DFT results

Calculations on the vacancy-Ga pair (V<sub>N</sub>–Ga<sub>Al</sub>) in wurtzite AlN (charge -2, spin 1/2, about Cs symmetry, nucleus: Al with 4 N at 1.86 to 1.90 Å, 5.25 Å from the atom with the most spin, mean of 2 alike) with DD-PBE0 on HSE06 geometries yield a ²⁷Al C<sub>Q</sub> of -2.96 MHz and a Voronoi atomic spin population ρ of 0.010 electrons.
With LDA, we obtain for rock salt AlN with As on 8.33% of the anion sites (variable-cell relaxation to zero stress, Al<sub>48</sub>N<sub>44</sub>As<sub>4</sub> supercell) (remark: not checked against measurements) a cell length a of 4.178 Å.